## ordered Hf0.5Ti0.5O2 in C2/c
HSE06 results
theoretical minimum direct energy gap: 4.91 eV
theoretical electronic band gap Eg with SOC included: 4.82 eV
measured: Hf0.5Ti0.5O2 (orthorhombic, Pbcn): optical gap = 3.42 eV (film, annealed, indirect allowed transition, XPS Hf:Ti 0.38:0.62, optical absorption)

## potassium ferrate(VI) in Pnma, compare: mixture
PBEsol against the same mixture relaxed again results
energy above the competing phase assemblage at the GGA-PBEsol level: -222 meV per atom

## CsMn3AuTe4 in Ima2
r²SCAN+rVV10 results
magnetic moment: 0.00 μB per atom

## Ti4SiN3 in R-3m
r²SCAN results
modulus of elasticity in shear: 149 GPa
elastic modulus: 368 GPa